Calculations on a F substitutional on Se in tetragonal CuGa₂AsSe₂ (space group I4̄m2) with HSE06 yield an ε(+/0) − E_v of 0.89 eV and an E_c − ε(+/0) of 0.00 eV.